Calculated properties

intermediate of the aqueous Ga(OH)2(H2O)-AsH2 + OH⁻ reaction (Ga–As cleavage, GaAs cluster model), 3 further explicit waters, etchant at 1 mol/L, hydrolysis; at this point: with the bond broken and no new group other than water on the metal by ωB97M-V/SMD//B3LYP-D4 => bond order (Wiberg) of the Ga–As linkage to the departing fragment 0.03, intrinsic atomic orbital partial charge on the central gallium atom 1.37 e, charge of the departing As atom in the intrinsic atomic orbital basis -0.64 e